First-principles data

CuInTe2 (copper indium ditelluride) (P-4m2, No. 115), isolated sheet, 3 monolayers; DFT-HSE06; theoretical energy band gap 1.08 eV; vs experimental value: bulk CuInTe2 (chalcopyrite, I-42d): band gap = 1.01 eV
CoZn(11-20) (P-6m2, No. 187), slab thickness = 7.7 Å; DFT-PBEsol; theoretical energy band gap 0.00 eV
ThAs (Fm-3m); DFT-HSE06; theoretical energy band gap 0.00 eV
MgO (magnesia) (Pm-3n, No. 223), (001) face, slab thickness = 3.8 Å; HSEsol; theoretical energy band gap 0.67 eV; vs experimental value: bulk MgO (magnesia, Fm-3m): band gap = 7.8 eV
Al2AuCoIn2 (R-3m, No. 166); DFT-PBE; theoretical energy band gap 0.00 eV
Hg2Mg2SeTe3 (Pm, No. 6); B3LYP; theoretical energy band gap 1.13 eV
InSeTeY (R3m, No. 160); DFT (LDA) (remark: doubtful: the gap is so narrow that the bands may be crossed or inverted); theoretical energy band gap 0.08 eV
cubic barium tin oxide (Pm-3m, No. 221); DFT-PBEsol; theoretical energy band gap 0.82 eV; vs experimental value: band gap = 3.0 eV (cubic perovskite, indirect, approximate)